1. trigonal C3 Nb1 Ti1 W1 (P3m1): DFT-PBEsol electronic density of states near the Fermi level (within about 0.2 eV) 0.367 states/eV per atom
2. TaNb6 (I4/mmm): SG4 electronic density of states near the Fermi level (within about 0.2 eV) 1.547 states/eV per atom
3. Be2PbS3 (P-3m1): DFT (LDA) electronic density of states near the Fermi level (within about 0.2 eV) 0.103 states/eV per atom
4. tetragonal Mn1 Pt2 Sc1 (P4/mmm), (001)-plane biaxial strain: -3.6%: DFT-PBEsol electronic density of states near the Fermi level (within about 0.2 eV) 0.514 states/eV per atom, average Fermi velocity 4.147 10⁵ m/s, near-EF spin polarization -62.18 %, highest spin magnetic moment among all atomic sites 3.431 μ_B, MAE per unit volume (positive for easy-axis anisotropy) 6.020 MJ/m³, orbital magnetic moment of the most magnetic element 0.046 μ_B
5. orthorhombic Pu1 Si1 (Pnma): DFT (r2SCAN) electronic density of states near the Fermi level (within about 0.2 eV) 0.669 states/eV per atom, near-EF spin polarization 52.63 %, highest spin magnetic moment among all atomic sites 5.364 μ_B
6. orthorhombic Cu1 V2 (Fmmm): DFT-PBEsol electronic density of states near the Fermi level (within about 0.2 eV) 0.812 states/eV per atom, average Fermi velocity 3.338 10⁵ m/s, Hill shear modulus 57.79 GPa, modulus of elasticity (Hill average) 157.0 GPa, ν (Hill average) 0.359, speed of sound (longitudinal, polycrystalline) 5.955 km/s
7. trigonal Nb1 S6 Ta2 (P-31m): r2SCAN+D3(BJ) electronic density of states near the Fermi level (within about 0.2 eV) 0.534 states/eV per atom
8. Fe4STe3 (P4mm): MGGAC electronic density of states near the Fermi level (within about 0.2 eV) 0.726 states/eV per atom, near-EF spin polarization -0.25 %, highest spin magnetic moment among all atomic sites 2.751 μ_B
9. cubic Ba1 O6 Ru1 Sr1 Ti1 (F-43m), +4.5% axial strain in the [111] direction: rVV10 electronic density of states near the Fermi level (within about 0.2 eV) 0.241 states/eV per atom, near-EF spin polarization -90.96 %, highest spin magnetic moment among all atomic sites 1.380 μ_B
10. Sc3Co2Al4 (P-6), no spin: TPSS electronic density of states near the Fermi level (within about 0.2 eV) 0.695 states/eV per atom
11. FePdAl2 (P4/mmm), on the lattice of FeNiAl2: DFT-PBEsol electronic density of states near the Fermi level (within about 0.2 eV) 0.251 states/eV per atom, average Fermi velocity 5.291 10⁵ m/s
12. tetragonal Mn1 Pd1 (P4/mmm), at p = 12 GPa: DFT (r2SCAN) (remark: not the ground state; doubtful: it relaxed to a cell whose proportions differ from the given one's by over 8%) electronic density of states near the Fermi level (within about 0.2 eV) 0.344 states/eV per atom, average Fermi velocity 7.442 10⁵ m/s, near-EF spin polarization -20.88 %, highest spin magnetic moment among all atomic sites 4.087 μ_B; vs observed: Mn1 Pd1 (CuAuI type, P4/mmm) at ambient pressure: ordered moment = 4.4 μB (for Mn, 298 K, neutron diffraction)
13. hexagonal Ca1 Cu1 H1 P1 (P63mc): DFT-PBEsol electronic density of states near the Fermi level (within about 0.2 eV) 0.414 states/eV per atom
14. tetragonal Bi3 In4 Sb1 (I4mm): DFT (LDA) electronic density of states near the Fermi level (within about 0.2 eV) 0.250 states/eV per atom
15. monoclinic Au3 Pd4 Ta2 (C2/m): hybrid DFT (HSE06) electronic density of states near the Fermi level (within about 0.2 eV) 0.196 states/eV per atom
16. Ti2TaVN2 (P4mm), -1.5% biaxial strain in the (100) plane: r2SCAN+rVV10 electronic density of states near the Fermi level (within about 0.2 eV) 0.439 states/eV per atom, strain energy per atom 7.170 meV/atom, average in-plane stress (tensile positive) -6.575 GPa